DFT results

[CCSD(T)//ωB97X-D3(BJ)] gaseous Ir(NO), name: nitrosyliridium (remark: not checked against measurements; includes a large, rough spin-orbit shift; spin-contaminated): adiabatic ionisation energy = 8.34 eV
[DFT-PBEsol] grain-boundary In in bcc Mo, S3 (111)[1-10] symmetric tilt boundary, one solute atom per 0.69 nm² (remark: only its sign in r2SCAN was checked against measurements): Δ(2γ_int) per solute atom in the Rice-Wang model, solute in the as-cleaved position (negative = embrittling) = -1.23 eV
[r2SCAN + one-dimensional multiphonon theory with HSE06 coupling] β-silicon nitride (P63/m), germanium dopant on a silicon site complexed with a nitrogen vacancy, on the N site with 3 Si neighbours at a mean 1.74 Å, net spin 1 μB at charge -2 and 0 μB at charge -3, in a metastable form at charge -3 (remark: other routes probably dominate; the repulsion is overstated; such values missed their lab check badly, and real capture can be far faster): direct non-radiative multiphonon capture cross-section for electrons at 300 K, defect initially in charge state -2 = 6e-23 cm²
[DFT-PBEsol] C_O in a stack of (010)-oriented m-HfO2 between (001)-oriented TiN electrodes with an O excess of 3.7 nm⁻², 2.2 Å from the electrode's outer plane at interface 1, at a site bonded to 2 Hf + 1 Ti, 9.4×10¹³ per cm² (remark: one site in one model): number of electrons donated to the metal gate by the defect, Bader partitioning = -0.42, QTAIM atomic charge of C = -1.67 e
[transition-state theory on r2SCAN+rVV10] amorphous MoO3 slab with a surface OH density of 4.1 per nm², modeling the native oxide on molybdenum, reaction O-H* + Ru(EtCp)(NC4H4) → O-Ru(EtCp)* + pyrrole (Ru(EtCp)(NC4H4) = (ethylcyclopentadienyl)(pyrrolyl)ruthenium), 1.46 nm² cell, gas at 10 Pa (remark: this method missed its lab check on sticking probabilities; an upper limit; from a constrained structure, not a true saddle; one patch of a glass that a learned potential made; with estimated vibrations): Arrhenius activation energy Ea with the adsorbed state as initial state, T = 250 °C = 0.62 eV, log10 of the forward prefactor in s⁻¹ at 250 °C, with the adsorbed state as the initial state = 12.6, log10[k(250 °C)/s⁻¹] for the adsorbed precursor state reacting = 6.7, base-10 logarithm of the reactive sticking coefficient, 250 °C = 0.0
[HSE06-D3(BJ)//r2SCAN+rVV10] noncrystalline SiO2 with a mixed termination of Me3SiO (2.1 per nm²) and OH (2.1 per nm²), etch step (*O)3Si(OH) + H2O(g) → (*O)2Si(OH)2 + *OH (H2O breaking the Si-O back bond), at the Si that starts bonded to O at 1.60, O at 1.61, O at 1.62 and O at 1.65 Å, whose 1.65 Å bond breaks, 1.45 nm² cell (remark: r2SCAN+rVV10 missed its lab check on barriers; a higher saddle may lie on the way; one patch of a glass that a learned potential made; one site of one small amorphous model): energy barrier from the adsorbed reactants to the transition state = 1.57 eV, transition-state energy relative to the separated reactants = 1.09 eV, Ea,rev = 1.13 eV
[HSE06 on r2SCAN geometries] amorphous oxide of In and Zn in the atomic ratio 1:1, Zn atom (bonded to 4 O; 3.14 Å from the defect) at an O vacancy holding two H (charge 0; as two H on metals; the missing O was bonded to 2 In and 1 Zn; nearest metals Zn at 1.9 Å, In at 2.0 Å, In at 2.1 Å, In at 3.1 Å and In at 3.4 Å) (remark: such values missed their lab check; a learned potential made the glass; includes a lasting rearrangement of the glass): C_Q(⁶⁷Zn) = 29.5 MHz
[DD-r2SCAN] wurtzite gallium nitride (P63mc), germanium dopant on a gallium site complexed with hydrogen in an interstitial position, net spin 1 μB at charge +1 and 0 μB at charge 0, in a metastable form at charge +1 (remark: one charge is never the lowest (negative U); the pair isn't bound at some charges; such values missed their lab check): relaxation energy in charge state +1, from the equilibrium geometry of charge state 0 = 1.05 eV, Huang-Rhys parameter for charge state +1, from the relaxed geometry of charge state 0 = 25, 1D effective phonon energy ħΩ, charge +1, +1/0 CCD = 38 meV, relaxation energy in charge state 0, from the equilibrium geometry of charge state +1 = 1.32 eV, Huang-Rhys parameter for charge state 0, from the relaxed geometry of charge state +1 = 25, 1D effective phonon energy ħΩ, charge 0, +1/0 CCD = 50 meV
[transition-state theory on ωB97M(2)//PBE0-D3(BJ)] gas-phase reaction SbH2(nPr) → SbH3 + propene (remark: not checked against measurements): log10 k_uni (s⁻¹) in the high-pressure limit at 200 °C = -14.7, log10 k_uni (s⁻¹) in the high-pressure limit at 300 °C = -9.7, log10 k_uni (s⁻¹) in the high-pressure limit at 400 °C = -6.2
[RPBE at r2SCAN's lattice] silicon-I, aluminum on a lattice site complexed with carbon in an interstitial position, charge 0, C2v symmetry: average distance between the defect C and its 2 neighbouring Si atoms in a supercell of 64 lattice sites sampled at a single k-point = 1.813 angstrom, length of the Al–C bond at the defect center in a supercell of 64 lattice sites with single-k-point sampling = 1.891 angstrom
[r2SCAN+rVV10] a 2-atom Ir cluster on monolayer WSe2, lowest heaped or upright form (remark: its magnetic state differs between methods): min. d(Ir–Ir), intracluster = 2.29 angstrom, shortest bond length to surface Se = 2.42 angstrom, net Bader charge of the cluster = -0.11 e, Hirshfeld-partitioned net spin moment on the supported cluster = 3.2 Bohr magnetons, adhesion energy relative to the free cluster frozen in its supported geometry (positive = bound) = 2.42 eV
[LAK on r2SCAN geometries] a-InGaZnO4 model prepared by cooling at 270 K/ps, O atom (neighbours Ga at 1.82 Å (which has 4 O), Zn at 1.95 Å (4 O), In at 2.09 Å (3 O); 2.6 Å from the defect) at an O vacancy (charge 0; the missing O was bonded to 1 In and 3 Zn; nearest metals In at 1.4 Å, Zn at 1.7 Å, Zn at 2.1 Å, Zn at 2.4 Å and Ga at 3.7 Å) (remark: such values missed their lab check; a learned potential made the glass; the sign means little, as η is near 1): ¹⁷O quadrupole coupling C_Q (eQV_zz/h) = -5.10 MHz, quadrupole asymmetry parameter η = 0.92
[DFT-PBEsol] Si substituting for Co at the coincidence interface of Si-terminated CoSi2(111) with N-terminated WC-type TaN(0001), one antisite atom per 0.86 nm², matched at 7:12 surface cells, rotated by 10.9°, TaN strained by -2.2% and -2.2% (remark: the same calculation in r2SCAN missed its lab check; an idealized interface, with no sites tried inside the TaN; a lower structure may exist; the clean interface may be only metastable; the conductor would break within itself first; the fracture surfaces are metastable): ΔW_sep per antisite (Rice–Wang), antisite on the TaN fracture surface, negative if embrittling = -1.16 eV
[optB88-vdW//rev-vdW-DF2] the reaction CHCH2CHC* → CCH2CHC* + H* on Ir(211) (remark: not checked against measurements): energy change of the surface reaction, each species adsorbed on its own = -0.57 eV
[CCSD(T)//ωB97X-D3(BJ)] the gas-phase ion-pair formation e⁻ + Ag(NH3) → Ag⁻ + NH3⁺ + e⁻ (remark: not checked against measurements): thermochemical reaction threshold ΔE(0 K) = 9.09 eV
[DFT-r2SCAN] aluminum (Fm-3m), under a constant hydrostatic pressure of 4 GPa, in tension along [111], other stresses relaxed, stress and strain counted from the hydrostatic state (remark: past the first instability in r2SCAN): transverse strain ε_[1-10] under an applied tensile strain of 32.5% = -3.8 %
[r2SCAN+rVV10] single Fe atom on S-deficient freestanding monolayer 1T-TiS2, one S atom removed from the top surface, at the transition state for passing through: out-of-plane position relative to the sheet center plane = -0.64 angstrom, Bader partial charge of iron = 0.69 e, Hirshfeld-partitioned spin magnetization on Fe = 2.86 Bohr magnetons, total spin magnetic moment = 0 Bohr magnetons, shortest Fe–S distance d_min = 2.14 angstrom, shortest Fe–Ti distance d_min = 2.54 angstrom
[DFT-r2SCAN] ceria (CeO2) (Fm-3m), interstitial As: d_min(As–O), q = +5 = 1.74 angstrom, d_min(As–O), q = +3 = 1.90 angstrom, d_min(As–O), q = +2 = 1.92 angstrom
[ωB97M-V/SMD//B3LYP-D4 with 12 explicit outer waters] the aqueous equilibrium [CrCl5(H2O)]²⁻ + Cl⁻ ⇌ [CrCl6]³⁻ + H2O (remark: this method missed its lab check; the method's mean absolute error on like measurements is 1.8 log units): base-10 logarithm of the binding constant K at 25 °C = -7.0, standard Gibbs free energy of reaction at 25 °C = 39.9 kJ/mol
[optB88-vdW//rev-vdW-DF2] WOI adsorbed on the Si-terminated (112) surface of tetragonal WSi2 (remark: the same calculation in rev-vdW-DF2 missed its lab check on binding energies): ΔG_ads (harmonic approximation, 200 °C, 10 Pa) = -4.62 eV, ΔG_ads (harmonic approximation, 300 °C, 10 Pa) = -4.32 eV, ΔG_ads (harmonic approximation, 400 °C, 10 Pa) = -4.02 eV
[DFT-r2SCAN] non-crystalline In–Ga–Zn oxide with [In]:[Ga]:[Zn] = 1:1:2, Zn atom (bonded to 4 O; 3.40 Å from the defect) at interstitial H (charge +1; as a hydroxyl; nearest metals Zn at 2.5 Å, Zn at 2.6 Å, In at 2.8 Å, Zn at 2.8 Å and Zn at 2.9 Å) (remark: not checked against measurements; a learned potential made the glass; without the cell's charged background, about 0.2 eV higher per unit of positive charge; with the core hole its sign may differ): initial-state zinc 1s core-electron binding energy minus its mean value in the film without defects = 0.02 eV, change in the atom's initial-state Zn 1s binding energy on introducing the defect = -0.11 eV
[r2SCAN with HSE06 band edges] Al3YN4 (Cm), cobalt dopant on an aluminum site, an ordered alloy, on the 2a site with 4 N neighbours at a mean 1.96 Å, in the growth that favours it most, with chemical potentials relative to the elements of 0 eV for Co and -2.23 eV for Al (remark: the host itself is unstable; the chemical potentials are unsure; an unsure finite-size correction; not checked against measurements): E_form at the VBM (q = -3) = 11.55 eV
[DFT-r2SCAN] monoclinic hafnium oxide (P21/c), osmium dopant on a hafnium site, in its lowest form at each charge (remark: the supercell may bias an open shell's anisotropy; not checked against measurements): formation energy sensitivity to equibiaxial tensile strain in the (001) plane for the defect with charge 0, ∂E_form/∂ε = 83 meV/%, slope of defect formation energy vs. axial tensile strain, uniaxial stress in the [100] direction, q = 0 = 2 meV/%
[r2SCAN-D4//ωB97X-D3(BJ)] the gas-phase dissociative ionization e⁻ + SiMe(NHMe) → Si(NHMe) + CH3⁺ + 2 e⁻ (remark: not checked against measurements): thermochemical reaction threshold ΔE(0 K) = 13.01 eV